DFT results

an independent-particle absorption spectrum (r2SCAN+U, shifted to HSE06's gap) predicts that LiMnF4 in P1, no. 1 (gap: HSE06, wavelength: 589, thickness: 500) has a calculated blueshift of the optical absorption onset from the electronic band gap of 0.90 eV, a polarization anisotropy of the absorption onset of 1.65 eV, an absorption coefficient at 589 nm of 0.00 per μm, a maximum theoretical power conversion efficiency (PCE) of a solar absorber layer 500 nm thick of 0.3 %, a real part of the complex refractive index at 589 nm of 1.35 and a Δn(589 nm) of 0.021.